Simulation summary

| Formula | Space group | Case | Theory | Remark | Result |
|---|---|---|---|---|---|
| Cu(111) on LiTaO3(10−10) (lithium niobate structure) | - | - | r2SCAN+rVV10 with HSE06 band edges | - | Schottky barrier height for electrons 1.45 eV |
| Pm-3n W(100) on Pm-3m LaPb3(100) | - | - | r2SCAN+rVV10 | - | work of separation W_sep 3.13 J m⁻²; shortest interatomic distance across the interface 2.93 Å; work function difference (W minus LaPb3) 1.86 eV |
| tetragonal GeO2(100) covered by tetragonal BaTiO3(100) | - | - | r2SCAN+rVV10 with HSE06 band edges | - | valence band offset E_v(BaTiO3) − E_v(GeO2) 0.844 eV; conduction band offset E_c(BaTiO3) − E_c(GeO2) 0.378 eV |
| cubic TaN(100) deposited on cubic TiN(100), fit 2 | - | - | r2SCAN+rVV10 | - | work of separation W_sep 1.56 J m⁻²; shortest interatomic distance across the interface 1.99 Å; work function difference (TaN minus TiN) 0.955 eV |
| CaZnOS (calcium zinc oxysulfide) | P6_3mc | - | HSE06 | - | smallest vertical energy difference, up to 5 eV, between the electron band and the next band near the conduction band edge in HSE06 0.64 eV |
| cubic ZrIr3(110) deposited on orthorhombic LaScO3(100) | - | - | r2SCAN+rVV10 | - | shortest interatomic distance across the interface 2.03 Å; interface dipole barrier 0.471 eV |
| tetragonal MoO2(100) deposited on orthorhombic BaCO3(001) | - | - | r2SCAN+rVV10 | this method failed a lab check: work of separation | work of separation W_sep 0.317 J m⁻² |
| hexagonal MoSe2(0001) covered by orthorhombic Ag2SO4(001) | - | - | r2SCAN+rVV10 with HSE06 band edges | - | valence band offset E_v(Ag2SO4) − E_v(MoSe2) -1.24 eV; conduction band offset E_c(Ag2SO4) − E_c(MoSe2) 0.521 eV |
| Ca(111) on Al-ended Ti3AlC2(0001) (312 MAX structure) | - | - | r2SCAN+rVV10 | - | work of separation W_sep 1.64 J m⁻²; work of adhesion (lesser of the work of separation and twice the metal surface energy) 1.12 J m⁻²; θ_c 0 °; interfacial separation 2.50 Å |
| cubic GaAs(111)A deposited on rhombohedral InSe(0001), fit 2 | - | - | r2SCAN+rVV10 | - | work of separation W_sep 0.370 J m⁻²; shortest interatomic distance across the interface 2.99 Å; interface dipole barrier 0.227 eV |
| Al5 Mg3 | P-3m1 | treated as non-magnetic | r2SCAN | - | volume per atom 18.2 A^3/atom |
| body-centered cubic V(111) deposited on tetragonal Ba2OTe(001) | - | - | r2SCAN+rVV10 | - | shortest interatomic distance across the interface 2.85 Å; interface dipole barrier 1.61 eV |
| cubic ZrB12(111) contact on rhombohedral Ba2PCl(0001) | - | - | r2SCAN+rVV10 with HSE06 band edges | this method failed a lab check: a barrier's change between two metals on one substrate | Schottky barrier height for electrons 1.46 eV; Schottky barrier height for holes 0.358 eV |
| body-centered cubic Ta(110) deposited on hexagonal YSi2(10-11), fit 3 | - | - | r2SCAN+rVV10 | - | work of separation W_sep 3.72 J m⁻²; shortest interatomic distance across the interface 2.51 Å; work function difference (Ta minus YSi2) 0.852 eV |
| 2H-cuprous aluminate | - | - | r2SCAN | - | calculated lowest direct bandgap 2.82 eV |
| rhombohedral RbLaS2(0001) deposited on hexagonal MoTe2(0001), fit 2 | - | - | r2SCAN+rVV10 | - | work of separation W_sep 0.212 J m⁻²; shortest interatomic distance across the interface 3.64 Å; interface dipole barrier -2.12 eV |
| SrSnO3/Na0.5Ag0.5Nb0.25Sb0.75O3 on AgTaO3(001) | - | - | a dielectric-dependent hybrid + SOC | this method failed a lab check: barrier for electrons | conduction band offset E_c(Na0.5Ag0.5Nb0.25Sb0.75O3) − E_c(SrSnO3) -0.934 eV |
| P6/mmm SrPd5(10-10) on R-3m KLuS2(10-14) | - | - | r2SCAN+rVV10 | - | shortest interatomic distance across the interface 2.28 Å; interface dipole barrier 1.50 eV |
| rhombohedral ZrCl2(0001) deposited on tetragonal CuInSe2(101) | - | - | r2SCAN+rVV10 | - | work of separation W_sep 0.189 J m⁻²; shortest interatomic distance across the interface 3.38 Å; interface dipole barrier -0.185 eV |
| Al0.625Ga0.375As0.4375P0.5625/GaP0.6875Sb0.3125 heterojunction grown on AlAs(001) | - | - | HSE06 + SOC | - | conduction band offset E_c(GaP0.6875Sb0.3125) − E_c(Al0.625Ga0.375As0.4375P0.5625) 0.272 eV; valence band offset E_v(Al0.625Ga0.375As0.4375P0.5625) − E_v(GaP0.6875Sb0.3125) -0.687 eV; calculated energy gap of Al0.625Ga0.375As0.4375P0.5625 1.84 eV; calculated energy gap of GaP0.6875Sb0.3125 1.43 eV |
| orthorhombic Ru4Si3(001) deposited on monoclinic Cu2SnS3(010) | - | - | r2SCAN+rVV10 | - | shortest interatomic distance across the interface 2.17 Å; interface dipole barrier -0.424 eV |
| rhombohedral KPrTe2(10-14) deposited on cubic PbS(100) | - | - | r2SCAN+rVV10 | - | work of separation W_sep 0.474 J m⁻²; shortest interatomic distance across the interface 3.00 Å; interface dipole barrier 0.148 eV |
| Zn0.4375Mg0.5625S0.875Se0.125/Zn0.5625Cd0.4375S on GaAs(001) | - | - | HSE06 + SOC | - | conduction band offset E_c(Zn0.5625Cd0.4375S) − E_c(Zn0.4375Mg0.5625S0.875Se0.125) -0.679 eV; valence band offset E_v(Zn0.4375Mg0.5625S0.875Se0.125) − E_v(Zn0.5625Cd0.4375S) -0.343 eV; calculated energy gap of Zn0.4375Mg0.5625S0.875Se0.125 3.62 eV; calculated energy gap of Zn0.5625Cd0.4375S 2.60 eV |
| Si0.3125Ge0.6875/Si0.6875Ge0.3125 on Si(001) | - | - | HSE06 + SOC | - | conduction band offset E_c(Si0.6875Ge0.3125) − E_c(Si0.3125Ge0.6875) -0.145 eV; valence band offset E_v(Si0.3125Ge0.6875) − E_v(Si0.6875Ge0.3125) 0.390 eV; calculated energy gap of Si0.3125Ge0.6875 0.651 eV; calculated energy gap of Si0.6875Ge0.3125 0.896 eV |
| CsSO2F (cesium fluorosulfite) | P2_1/m | - | r2SCAN+rVV10 | - | bulk elastic modulus 18 GPa |
| CaO(001) (rock salt structure) covered by Ir(111) | - | - | r2SCAN+rVV10 | - | interfacial separation 2.45 Å |
| tetragonal Pt3Ge(101) deposited on CsCl-type ErMg(110), fit 3 | - | - | r2SCAN+rVV10 | - | work of separation W_sep 3.97 J m⁻²; shortest interatomic distance across the interface 2.55 Å; work function difference (Pt3Ge minus ErMg) 1.50 eV |
| monoclinic As2Te3(001) deposited on orthorhombic MoO3(100) | - | - | r2SCAN+rVV10 | - | work of separation W_sep 0.324 J m⁻²; shortest interatomic distance across the interface 2.78 Å; interface dipole barrier -2.02 eV |
| monoclinic SrSiO3(11-1) covered by t-HfO2(001) | - | - | r2SCAN+rVV10 with HSE06 band edges | - | valence band offset E_v(HfO2) − E_v(SrSiO3) 0.230 eV; conduction band offset E_c(HfO2) − E_c(SrSiO3) 0.0768 eV |
| cubic SrMg(110) contact on anti-K2NiF4-type Ca4P2O(001) | - | - | r2SCAN+rVV10 with HSE06 band edges | this method failed a lab check: a barrier's change between two metals on one substrate | Schottky barrier height for electrons 0.185 eV; Schottky barrier height for holes 1.85 eV |
| Pm-3m PdCu3(110) on P63/mmc SrIn2P2(0001) | - | - | r2SCAN+rVV10 | this method failed a lab check: work of separation | work of separation W_sep 2.69 J m⁻² |
| MgO(001) (rock salt structure) covered by Na(110) | - | - | r2SCAN+rVV10 | this method failed a lab check: a work of adhesion's change between two substrates | work of separation W_sep 0.280 J m⁻²; work of adhesion (lesser of the work of separation and twice the metal surface energy) 0.282 J m⁻²; θ_c 85.8 ° |